InHf4Te8 (R-3m) was studied in r2SCAN+rVV10, where its electric field gradient Vzz at In equals -1.59 ×10²¹ V/m², its quadrupole asymmetry parameter for indium equals 0.00, its In quadrupolar coupling constant CQ (absolute value) equals 29.6 MHz and its position of the highest-frequency peak in the indium NQR spectrum equals 4.93 MHz.
Within r2SCAN meta-GGA, La2RhSn8 (P4/mmm) is found to have an electric field gradient Vzz at La of 1.34 ×10²¹ V/m², a quadrupole asymmetry parameter for lanthanum of 0.00, a La quadrupolar coupling constant CQ (absolute value) of 6.67 MHz, a position of the highest-frequency peak in the lanthanum NQR spectrum of 1.43 MHz, an electric field gradient Vzz at Rh of 0.88 ×10²¹ V/m² and a quadrupole asymmetry parameter for rhodium of 0.00.
Within r2SCAN+rVV10, LaMgSnBi (Pmmm) is found to have an electric field gradient Vzz at La of 3.97 ×10²¹ V/m², a quadrupole asymmetry parameter for lanthanum of 0.81, a La quadrupolar coupling constant CQ (absolute value) of 19.8 MHz, a position of the highest-frequency peak in the lanthanum NQR spectrum of 3.94 MHz, an electric field gradient Vzz at Mg of -0.71 ×10²¹ V/m² and a quadrupole asymmetry parameter for magnesium of 0.79.
Within r2SCAN meta-GGA, Sc2HfZrAs4 (P2/m) is found to have an electric field gradient Vzz at Hf of -2.83 ×10²¹ V/m², a quadrupole asymmetry parameter for hafnium of 0.13, a Hf quadrupolar coupling constant CQ (absolute value) of 230 MHz, a position of the highest-frequency peak in the hafnium NQR spectrum of 49.3 MHz, an electric field gradient Vzz at Zr of -1.16 ×10²¹ V/m² and a quadrupole asymmetry parameter for zirconium of 0.17.
Rb3H6TeO6Cl3 (R-3c) was studied in r2SCAN meta-GGA, where its electric field gradient Vzz at Rb equals 4.51 ×10²¹ V/m², its quadrupole asymmetry parameter for rubidium equals 0.17, its Rb quadrupolar coupling constant CQ (absolute value) equals 14.5 MHz, its position of the highest-frequency peak in the rubidium NQR spectrum equals 7.31 MHz, its electric field gradient Vzz at H equals 3.47 ×10²¹ V/m² and its quadrupole asymmetry parameter for hydrogen equals 0.11.
Within r2SCAN meta-GGA, HoFe2Ge2 (I4/mmm) is found to have an electric field gradient Vzz at Fe of -0.15 ×10²¹ V/m², a quadrupole asymmetry parameter for iron of 0.00, an electric field gradient Vzz at Ge of 6.33 ×10²¹ V/m², a quadrupole asymmetry parameter for germanium of 0.00, a Ge quadrupolar coupling constant CQ (absolute value) of 30.0 MHz and a position of the highest-frequency peak in the germanium NQR spectrum of 5.00 MHz.
Within r2SCAN meta-GGA, ScZr2Al (I4/mmm) is found to have an electric field gradient Vzz at Sc of -1.24 ×10²¹ V/m², a quadrupole asymmetry parameter for scandium of 0.00, a Sc quadrupolar coupling constant CQ (absolute value) of 6.62 MHz, a position of the highest-frequency peak in the scandium NQR spectrum of 1.42 MHz, an electric field gradient Vzz at Zr of 0.73 ×10²¹ V/m² and a quadrupole asymmetry parameter for zirconium of 0.00.
Ti3Rh2In3 (P-62m) was studied in r2SCAN meta-GGA, where its electric field gradient Vzz at Ti equals 3.66 ×10²¹ V/m², its quadrupole asymmetry parameter for titanium equals 0.27, its Ti quadrupolar coupling constant CQ (absolute value) equals 21.9 MHz, its position of the highest-frequency peak in the titanium NQR spectrum equals 4.65 MHz, its electric field gradient Vzz at Rh equals 7.16 ×10²¹ V/m² and its quadrupole asymmetry parameter for rhodium equals 0.00.
Within r2SCAN meta-GGA, Ba2Sr3Pd2 (C2/m) is found to have an electric field gradient Vzz at Ba of -4.33 ×10²¹ V/m², a quadrupole asymmetry parameter for barium of 0.99, a Ba quadrupolar coupling constant CQ (absolute value) of 24.7 MHz, a position of the highest-frequency peak in the barium NQR spectrum of 14.2 MHz, an electric field gradient Vzz at Pd of -5.40 ×10²¹ V/m² and a quadrupole asymmetry parameter for palladium of 0.68.
Within r2SCAN meta-GGA, La4GaSnO (Cmcm) is found to have an electric field gradient Vzz at Ga of -3.06 ×10²¹ V/m², a quadrupole asymmetry parameter for gallium of 0.76, a Ga quadrupolar coupling constant CQ (absolute value) of 12.6 MHz, a position of the highest-frequency peak in the gallium NQR spectrum of 6.90 MHz, an electric field gradient Vzz at Sn of -6.19 ×10²¹ V/m² and a quadrupole asymmetry parameter for tin of 0.93.
Ba3BP3O12 (Ibca) was studied in r2SCAN meta-GGA, where its electric field gradient Vzz at B equals 0.36 ×10²¹ V/m², its quadrupole asymmetry parameter for boron equals 0.85, its B quadrupolar coupling constant CQ (absolute value) equals 0.352 MHz and its position of the highest-frequency peak in the boron NQR spectrum equals 0.196 MHz.
PdCu6Ag (P4/mmm) was studied in r2SCAN meta-GGA, where its electric field gradient Vzz at Pd equals -0.04 ×10²¹ V/m², its quadrupole asymmetry parameter for palladium equals 0.00, its Pd quadrupolar coupling constant CQ (absolute value) equals 0.646 MHz and its position of the highest-frequency peak in the palladium NQR spectrum equals 0.194 MHz.